Calculated properties

La₂Cu₂AsO₂Se (P4mm) by DFT (r2SCAN) => elastic modulus c11 159 GPa, elastic modulus c12 54.1 GPa, elastic modulus c13 54.5 GPa, elastic modulus c33 97.0 GPa, elastic modulus c44 39.7 GPa, elastic modulus c66 50.1 GPa